DFT results

## O27 Sr12 Ti8 (P-1)
r2SCAN+U results
Ti–O nearest-neighbor distance: 1.81 Å
Sr–O nearest-neighbor distance: 2.46 Å

## Al2 C1 Sc6 (Fm-3m)
r2SCAN results
Sc–C nearest-neighbor distance: 2.20 Å
Sc–Al nearest-neighbor distance: 3.17 Å

## In1 Rh2 Si1 Sr1 (P4/nmm)
r2SCAN results
Rh–Si nearest-neighbor distance: 2.38 Å
Rh–In nearest-neighbor distance: 2.76 Å
Sr–Rh nearest-neighbor distance: 3.20 Å

## Ba5 Ga2 Zn1 (I4/mcm)
r2SCAN results
first-neighbor distance r(Ga–Ga): 2.47 Å
Ba–Ga nearest-neighbor distance: 3.57 Å
Ba–Zn nearest-neighbor distance: 3.70 Å

## Co2 Nb1 Pt1 (P4/mmm)
r2SCAN results
Co–Pt nearest-neighbor distance: 2.63 Å
Nb–Co nearest-neighbor distance: 2.63 Å

## Ag3TeS3I (R3m)
r2SCAN+rVV10 results
Te–S nearest-neighbor distance: 2.39 Å
Ag–S nearest-neighbor distance: 2.56 Å
Ag–I nearest-neighbor distance: 2.89 Å

## C16H14Cl3N3O (P-1)
r2SCAN+rVV10 results
H–O nearest-neighbor distance: 0.98 Å
H–N nearest-neighbor distance: 1.03 Å
C–H nearest-neighbor distance: 1.08 Å
C–N nearest-neighbor distance: 1.29 Å
first-neighbor distance r(C–C): 1.37 Å
C–Cl nearest-neighbor distance: 1.73 Å

## ordered HfIn0.5Al0.5 (P4/mmm)
r2SCAN results
Hf–Al nearest-neighbor distance: 2.93 Å
first-neighbor distance r(In–In): 3.03 Å

## Cu1 Rh2 V1 (Fm-3m)
r2SCAN results
Rh–Cu nearest-neighbor distance: 2.56 Å
V–Rh nearest-neighbor distance: 2.56 Å

## BaCa2CuF8 (P-1)
r2SCAN results
Cu–F nearest-neighbor distance: 1.85 Å
Ca–F nearest-neighbor distance: 2.28 Å
Ba–F nearest-neighbor distance: 2.53 Å

## Ge1 Ru1 V2 (P21/m)
r2SCAN results
first-neighbor distance r(V–V): 2.50 Å
Ru–Ge nearest-neighbor distance: 2.52 Å

## Ru1 Ti2 Zr1 (Immm)
r2SCAN results
Ti–Ru nearest-neighbor distance: 2.63 Å
Zr–Ru nearest-neighbor distance: 2.81 Å

## Ge1 Pb1 S4 Tl2 (P21/c)
r2SCAN+rVV10 results
Ge–S nearest-neighbor distance: 2.18 Å
Pb–S nearest-neighbor distance: 2.82 Å
Tl–S nearest-neighbor distance: 3.05 Å

## Fe2PdSe4 (C2/m)
r2SCAN results
Fe–Se nearest-neighbor distance: 2.43 Å
Pd–Se nearest-neighbor distance: 2.58 Å

## Cu3Mn2F12·12H2O (P-1)
r2SCAN+U results
O–H nearest-neighbor distance: 0.98 Å
H–F nearest-neighbor distance: 1.51 Å
Mn–F nearest-neighbor distance: 1.82 Å
Cu–O nearest-neighbor distance: 1.94 Å

## SrAlF6 (R-3m)
r2SCAN results
Al–F nearest-neighbor distance: 1.79 Å
Sr–F nearest-neighbor distance: 2.59 Å

## Ga1 Y1 Zn1 (P63mc)
r2SCAN results
Zn–Ga nearest-neighbor distance: 2.58 Å
Y–Zn nearest-neighbor distance: 2.96 Å

## Cu2 Pd8 V1 (C2/m)
r2SCAN results
Pd–Cu nearest-neighbor distance: 2.64 Å
V–Pd nearest-neighbor distance: 2.67 Å
first-neighbor distance r(Pd–Pd): 2.69 Å

## Mn3GeCl8 (R-3m)
r2SCAN+U+rVV10 results
Mn–Cl nearest-neighbor distance: 2.55 Å
Ge–Cl nearest-neighbor distance: 2.65 Å

## Cl3 Sb1 (Pnma)
r2SCAN+rVV10 results
Sb–Cl nearest-neighbor distance: 2.37 Å

## Ag1 Ca5 Pd4 (P4/mmm)
r2SCAN results
Ca–Pd nearest-neighbor distance: 3.02 Å
Ca–Ag nearest-neighbor distance: 3.20 Å

## C14H2F10N2O2 (P21/c)
r2SCAN+rVV10 results
H–N nearest-neighbor distance: 1.02 Å
C–O nearest-neighbor distance: 1.22 Å
C–F nearest-neighbor distance: 1.32 Å
first-neighbor distance r(C–C): 1.38 Å

## C1 Hf1 Sb1 Ti1 (P63mc)
r2SCAN results
Ti–C nearest-neighbor distance: 2.21 Å
Hf–C nearest-neighbor distance: 2.27 Å
Ti–Sb nearest-neighbor distance: 2.87 Å

## Cu6 Hf1 Si2 (P4/mmm)
r2SCAN results
first-neighbor distance r(Si–Si): 2.29 Å
Cu–Si nearest-neighbor distance: 2.31 Å
first-neighbor distance r(Cu–Cu): 2.54 Å
Hf–Si nearest-neighbor distance: 2.85 Å

## Sc2Te3 (Fdd2)
r2SCAN+rVV10 results
Sc–Te nearest-neighbor distance: 2.89 Å

## Ce1 Li2 S1 Se2 (Cmmm)
r2SCAN results
Li–S nearest-neighbor distance: 2.66 Å
Li–Se nearest-neighbor distance: 2.70 Å
Ce–S nearest-neighbor distance: 2.75 Å

## Rb2KZrOF5 (I4mm)
r2SCAN results
Zr–O nearest-neighbor distance: 1.86 Å
Zr–F nearest-neighbor distance: 2.06 Å
K–F nearest-neighbor distance: 2.51 Å
Rb–F nearest-neighbor distance: 3.07 Å

## Fe1 Hf3 Pt12 (P4/mmm)
r2SCAN results
Fe–Pt nearest-neighbor distance: 2.77 Å
first-neighbor distance r(Pt–Pt): 2.77 Å
Hf–Pt nearest-neighbor distance: 2.79 Å

## Ga3 Ge2 Y3 Zn1 (P-62m)
r2SCAN results
Zn–Ga nearest-neighbor distance: 2.69 Å
Ga–Ge nearest-neighbor distance: 2.74 Å
Y–Zn nearest-neighbor distance: 2.82 Å

## Ba3 O9 Sb2 Zn1 (P-3m1)
r2SCAN results
Sb–O nearest-neighbor distance: 1.95 Å
Zn–O nearest-neighbor distance: 2.12 Å
Ba–O nearest-neighbor distance: 2.86 Å

## Mo1 O3 (Pc)
r2SCAN+rVV10 results
Mo–O nearest-neighbor distance: 1.69 Å

## Ca2Cu7Zn (P-4m2)
r2SCAN results
first-neighbor distance r(Cu–Cu): 2.36 Å
Cu–Zn nearest-neighbor distance: 2.43 Å
Ca–Cu nearest-neighbor distance: 3.06 Å